{"formula": "magnesium orthogermanate", "sg": "Fd-3m", "case": "Si_Ge defect, site fraction 1/8", "xc": "HISS", "calculated widest DOS gap near the Fermi level EF [eV]": 6.541, "calculated HOMO-LUMO gap [eV]": 6.541, "experiment": "Mg2GeO4 (spinel, Fd-3m): optical gap 5.1 eV (film, spectroscopic ellipsometry)"}